| crystal | system | method | remark | result |
|---|---|---|---|---|
| vacant S site near the amorphous HfO$_2$/monolayer MoS$_2$ interface | 1.5 Å into the monolayer MoS2 from interface 2, total charge +1, reaction: H in the S vacancy → the vacancy + H on a nearby anion | HISS + transition-state theory with a kT/h prefactor | one path at one site in one model; not checked against measurements | lg(k$_f$/s⁻¹), ZPE-corrected, at 125 °C -9.5; lg(k$_f$/s⁻¹), ZPE-corrected, at 400 °C -0.1 |
| Si dangling bond backed by two O and one Si near the SiO$_2$/Si(111) interface | 1.4 Å into the amorphous SiO2 from interface 1, total charge 0, reaction: Si-H + HF → Si-F + H2 | RPBE + transition-state theory with a kT/h prefactor | one path at one site in one model; not checked against measurements | lg(k$_f$/s⁻¹), ZPE-corrected, at 125 °C 2.2; lg(k$_f$/s⁻¹), ZPE-corrected, at 400 °C 6.8 |
| an O vacancy near the interface of GeO2 on Ge(001) | 5.1 Å into the amorphous GeO2 from interface 2, total charge +1, reaction: among the atoms of Ge-H-Ge, a step that breaks Ge-H and forms O-H | HSE06 + transition-state theory with a kT/h prefactor | one path at one site in one model; a more direct path may be much lower; not checked against measurements | lg(k$_f$/s⁻¹), ZPE-corrected, at 125 °C -18.6; lg(k$_f$/s⁻¹), ZPE-corrected, at 400 °C -5.5; log10 of the reverse-reaction rate per second with zero-point vibrational energy correction, 125 °C -14.7; log10 of the reverse-reaction rate per second with zero-point vibrational energy correction, 400 °C -3.2 |
| a Si dangling bond (backed by three N) near the interface of Si3N4 on GaN(1-100) | 4.5 Å into the amorphous Si3N4 from interface 1, total charge 0, reaction: Si• + H2 → Si-H + H | HSE06 + transition-state theory with a kT/h prefactor | one path at one site in one model; the released atom ends up bonded, not free; not checked against measurements | lg(k$_f$/s⁻¹), ZPE-corrected, at 125 °C 8.8; lg(k$_f$/s⁻¹), ZPE-corrected, at 400 °C 10.7 |
| Ge dangling-bond defect (three Si nearest neighbors) near the interface of SiO$_2$ with (001)-oriented relaxed Si$_{0.75}$Ge$_{0.25}$ | 0.5 Å into the Si0.75Ge0.25 from interface 2, total charge 0, reaction: Ge• + HF → Ge-F + H | RPBE + transition-state theory with a kT/h prefactor | one path at one site in one model; not checked against measurements | lg(k$_f$/s⁻¹), ZPE-corrected, at 125 °C -9.7; lg(k$_f$/s⁻¹), ZPE-corrected, at 400 °C -0.2; log10 of the reverse-reaction rate per second with zero-point vibrational energy correction, 125 °C 9.8; log10 of the reverse-reaction rate per second with zero-point vibrational energy correction, 400 °C 11.3 |
| unbroken Si-O bond near the interface between amorphous SiO$_2$ and β-Ga$_2$O$_3$($\bar{2}$01) | 1.7 Å into the amorphous SiO2 from interface 1, total charge 0, reaction: Si-O + H2 → Si-H + H-O | r2SCAN + transition-state theory with a kT/h prefactor | one path at one site in one model; the bonds that change differ from those named; an end point may not be fully relaxed; more than one step, with one saddle converged; the reactants have a lower arrangement; not checked against measurements | lg(k$_f$/s⁻¹), ZPE-corrected, at 125 °C -2.1; lg(k$_f$/s⁻¹), ZPE-corrected, at 400 °C 4.3 |
| N(Ga)2(Al) dangling-bond defect near the interfaces of SiO$_2$ with the polar faces of Al$_{0.25}$Ga$_{0.75}$N | 0.8 Å into the Al0.25Ga0.75N from interface 2, the N face, (000-1), of Al0.25Ga0.75N against SiO2, total charge 0, reaction: N-H → bare N + H on a nearby anion | RPBE + transition-state theory with a kT/h prefactor | one path at one site in one model; not checked against measurements | lg(k$_f$/s⁻¹), ZPE-corrected, at 125 °C -1.1; lg(k$_f$/s⁻¹), ZPE-corrected, at 400 °C 4.9 |
| regular Si-O bond near the interface of SiO$_2$ on GaN(1$\bar{1}$00) | 1.3 Å into the amorphous SiO2 from interface 1, total charge 0, reaction: Si-O + H2O → Si-OH + H-O | r2SCAN+rVV10 + transition-state theory with a kT/h prefactor | one path at one site in one model; the bonds that change differ from those named; may include a change elsewhere in the stack; not checked against measurements | lg(k$_f$/s⁻¹), ZPE-corrected, at 125 °C -13.1; lg(k$_f$/s⁻¹), ZPE-corrected, at 400 °C -2.2; log10 of the reverse-reaction rate per second with zero-point vibrational energy correction, 125 °C -17.6; log10 of the reverse-reaction rate per second with zero-point vibrational energy correction, 400 °C -4.9 |
| V_O near the nitrided SiO$_2$/polar-face 4H-SiC interface | 0.4 Å into the amorphous SiO2 from interface 1, the Si face, (0001), of 4H-SiC against nitrided SiO2, total charge 0, reaction: Si-Si + HCl → Si-Cl + H-Si | RPBE + transition-state theory with a kT/h prefactor | one path at one site in one model; may include a change elsewhere in the stack; not checked against measurements | lg(k$_f$/s⁻¹), ZPE-corrected, at 125 °C 3.0; lg(k$_f$/s⁻¹), ZPE-corrected, at 400 °C 7.3; log10 of the reverse-reaction rate per second with zero-point vibrational energy correction, 125 °C -5.8; log10 of the reverse-reaction rate per second with zero-point vibrational energy correction, 400 °C 2.1 |
| Ge dangling-bond centre with two Ge and one Si neighbours near the interface of SiO$_2$ and relaxed Si$_{0.25}$Ge$_{0.75}$(001) | 0.5 Å into the Si0.25Ge0.75 from interface 2, total charge 0, reaction: Ge• + HF → Ge-F + H | r2SCAN+rVV10 + transition-state theory with a kT/h prefactor | one path at one site in one model; the released atom ends up bonded, not free; not checked against measurements | lg(k$_f$/s⁻¹), ZPE-corrected, at 125 °C -1.4; lg(k$_f$/s⁻¹), ZPE-corrected, at 400 °C 4.7; log10 of the reverse-reaction rate per second with zero-point vibrational energy correction, 125 °C -4.5; log10 of the reverse-reaction rate per second with zero-point vibrational energy correction, 400 °C 2.9 |
| intact Si-O bond near the HfO$_2$/Si interface on the (001) face | 0.4 Å into the Si from interface 1, the upper (001) face of Si against HfO2, total charge 0, reaction: among the atoms of Si-O + HF, a step that breaks Si-O, Hf-O, O-Hf, O-H, Hf-F, Hf-O, O-Hf, Hf-O and Hf-F and forms Si-F, O-H, O-Hf, O-Hf, Hf-O, Hf-O and O-Hf | HSE06 + transition-state theory with a kT/h prefactor | one path at one site in one model; a more direct path may be much lower; may include a change elsewhere in the stack; not checked against measurements | lg(k$_f$/s⁻¹), ZPE-corrected, at 125 °C -19.4; lg(k$_f$/s⁻¹), ZPE-corrected, at 400 °C -6.0; log10 of the reverse-reaction rate per second with zero-point vibrational energy correction, 125 °C 10.0; log10 of the reverse-reaction rate per second with zero-point vibrational energy correction, 400 °C 11.4 |
| O vacancy near the a-Al$_2$O$_3$/SnO(001) interface | 7.6 Å into the SnO from interface 1, total charge 0, reaction: the O vacancy + H2 → 2 H on its cations | r2SCAN+rVV10 + transition-state theory with a kT/h prefactor | one path at one site in one model; not checked against measurements | lg(k$_f$/s⁻¹), ZPE-corrected, at 125 °C 10.1; lg(k$_f$/s⁻¹), ZPE-corrected, at 400 °C 11.5; log10 of the reverse-reaction rate per second with zero-point vibrational energy correction, 125 °C -0.6; log10 of the reverse-reaction rate per second with zero-point vibrational energy correction, 400 °C 5.1 |